First-principles data

We ran HSE06 on r2SCAN geometries on an H on metal at an O vacancy holding one H (charge +1) in non-crystalline In-Ga oxide of metal composition In:Ga = 1:5 (remark: such values missed their lab check, which had only other elements; a learned potential made the glass; some sites aren't minima in HSE06; some sites include a lasting rearrangement of the glass) and found that its mean abs(C_Q) of ²H over 6 sites coordinated by 1 In and 1 Ga is 0.073 MHz. We ran r²SCAN on a hydroxyl's H at interstitial H (charge +1) in non-crystalline Ga-Zn oxide of metal composition Ga:Zn = 5:1 (remark: such values missed their lab check, which had only other elements; a learned potential made the glass; some sites include a lasting rearrangement of the glass) and found that its ²H nuclear quadrupole coupling constant C_Q for H on O coordinated to 1 Ga and 1 Zn (mean absolute value, 4 sites) is 0.229 MHz. We ran LAK on r2SCAN geometries on a hydroxyl's H at an O vacancy holding two H (charge +2) in non-crystalline In-Ga oxide of metal composition In:Ga = 1:1 (remark: such values missed their lab check, which had only other elements; a learned potential made the glass; some sites aren't minima in HSE06) and found that its ²H quadrupole coupling e²qQ/h (C_Q), average magnitude over 8 sites is 0.240 MHz, its smallest ²H NMR quadrupolar coupling magnitude C_Q in a set of 8 sites is 0.187 MHz, its upper end of the range of ²H C_Q magnitudes at 8 sites is 0.284 MHz and its ²H C_Q magnitude std. dev. (1σ, 8 sites) is 0.035 MHz. We ran LAK on r2SCAN geometries on a hydroxyl's H at interstitial H (charge +1) in non-crystalline In-Zn oxide of metal composition In:Zn = 1:5 (remark: such values missed their lab check, which had only other elements; a learned potential made the glass; some sites include a lasting rearrangement of the glass) and found that its ²H quadrupole coupling e²qQ/h (C_Q), average magnitude over 27 sites is 0.222 MHz, its smallest ²H NMR quadrupolar coupling magnitude C_Q in a set of 27 sites is 0.123 MHz, its upper end of the range of ²H C_Q magnitudes at 27 sites is 0.307 MHz, its ²H C_Q magnitude std. dev. (1σ, 27 sites) is 0.058 MHz, its ²H nuclear quadrupole coupling constant C_Q for H on O coordinated to 1 In and 2 Zn (mean absolute value, 6 sites) is 0.216 MHz and its size of the quadrupole coupling C_Q of ²H, mean over the 19 sites where its O is bonded to 3 Zn is 0.226 MHz. We ran LAK on r2SCAN geometries on a hydroxyl's H at interstitial H (charge -1; with two electrons trapped on metals) in reduced-density amorphous InGaZnO4 (ρ = 4.75 g cm⁻³) (remark: such values missed their lab check, which had only other elements; a learned potential made the glass; some sites may ionize in a larger cell; some sites aren't minima in HSE06; some sites include a lasting rearrangement of the glass; most sites are probably less stable than at charge +1) and found that its ²H nuclear quadrupole coupling constant C_Q for H on O coordinated to 1 In and 1 Zn (mean absolute value, 7 sites) is 0.260 MHz and its ²H nuclear quadrupole coupling constant C_Q for H on O coordinated to 1 In and 2 Zn (mean absolute value, 4 sites) is 0.293 MHz. When an H on metal at an O vacancy holding two H (charge 0) in non-crystalline In-Zn oxide of metal composition In:Zn = 1:3 is calculated with HSE06 on r2SCAN geometries (remark: such values missed their lab check, which had only other elements; a learned potential made the glass; some sites include a lasting rearrangement of the glass), the ²H quadrupole coupling e²qQ/h (C_Q), average magnitude over 14 sites is 0.062 MHz, the smallest ²H NMR quadrupolar coupling magnitude C_Q in a set of 14 sites is 0.031 MHz, the upper end of the range of ²H C_Q magnitudes at 14 sites is 0.079 MHz, the ²H C_Q magnitude std. dev. (1σ, 14 sites) is 0.014 MHz, the mean abs(C_Q) of ²H over 4 sites coordinated by 1 In and 1 Zn is 0.069 MHz and the average absolute quadrupolar coupling constant C_Q of H-2, 6 sites bonded to 2 Zn is 0.059 MHz. When an H on metal at an O vacancy holding one H (charge +1) in non-crystalline In-Ga oxide of metal composition In:Ga = 3:1 is calculated with LAK on r2SCAN geometries (remark: such values missed their lab check, which had only other elements; a learned potential made the glass; some sites aren't minima in HSE06; some sites include a lasting rearrangement of the glass), the ²H quadrupole coupling e²qQ/h (C_Q), average magnitude over 24 sites is 0.049 MHz, the smallest ²H NMR quadrupolar coupling magnitude C_Q in a set of 24 sites is 0.024 MHz, the upper end of the range of ²H C_Q magnitudes at 24 sites is 0.086 MHz, the ²H C_Q magnitude std. dev. (1σ, 24 sites) is 0.019 MHz, the average absolute quadrupolar coupling constant C_Q of H-2, 9 sites bonded to 2 In is 0.042 MHz and the average absolute quadrupolar coupling constant C_Q of H-2, 5 sites bonded to 3 In is 0.031 MHz. When a hydroxyl's H at interstitial H (charge +1) in a-InGaZnO (In:Ga:Zn = 1:1:4) is calculated with HSE06 on r2SCAN geometries (remark: such values missed their lab check, which had only other elements; a learned potential made the glass; most sites include a lasting rearrangement of the glass), the size of the quadrupole coupling C_Q of ²H, mean over the 5 sites where its O is bonded to 3 Zn is 0.240 MHz. When a hydroxyl's H at an O vacancy holding two H (charge +2) in non-crystalline Ga-Zn oxide of metal composition Ga:Zn = 2:1 is calculated with HSE06 on r2SCAN geometries (remark: such values missed their lab check, which had only other elements; a learned potential made the glass; some sites include a lasting rearrangement of the glass), the ²H quadrupole coupling e²qQ/h (C_Q), average magnitude over 8 sites is 0.252 MHz, the smallest ²H NMR quadrupolar coupling magnitude C_Q in a set of 8 sites is 0.179 MHz, the upper end of the range of ²H C_Q magnitudes at 8 sites is 0.289 MHz and the ²H C_Q magnitude std. dev. (1σ, 8 sites) is 0.040 MHz.